DFT results

With rev-vdW-DF2, we obtain for the reaction Ru(cymene)(tmm)* → Ru(tmm)* + cymene* on Ru(0001) precovered with 7.5 O per nm² (1.59 nm² cell, cymene: p-cymene, tmm: trimethylenemethane) (remark: this method missed its lab check on clean surfaces' barriers; the path may rise further; any barrier to entering the layer is left out; only an estimate, as no saddle converged) an E_TS relative to the gas-phase reactant of 0.12 eV.

With RPBE//rev-vdW-DF2, we obtain for N2* → 2 N* on NH-precovered Mo(321) (12.6 NH/nm²) (slab area 1.11 × 10⁻¹⁴ cm² per cell) (remark: the barrier may be too high, as the path starts above the reactants' lowest state; the layer rearranges into a higher form than its reference, and a lower one may exist; any barrier to entering the layer is left out) an E_TS relative to the gas-phase reactant of 0.71 eV.

With optB88-vdW//rev-vdW-DF2, we obtain for the reaction (CH3)2NNH2* → N(CH3)2* + NH2* on Rh(111) precovered with 2.5 Me-amd per nm² (1.57 nm² cell, Me-amd: N,N'-dimethylacetamidinate) (remark: the same calculation in rev-vdW-DF2 missed its lab check on clean surfaces' barriers; any barrier to entering the layer is left out) an E_TS relative to the gas-phase reactant of -0.78 eV.

Calculations on the reaction Ir(hfac)(CO)2* → Ir(hfac)(CO)* + CO* on Ir(211) precovered with 7.7 NH per nm² (1.82 nm² cell, hfac: hexafluoroacetylacetonate) with RPBE//rev-vdW-DF2 (remark: the top lies below the separated reactants or products) yield an E_TS relative to the gas-phase reactant of 0.38 eV.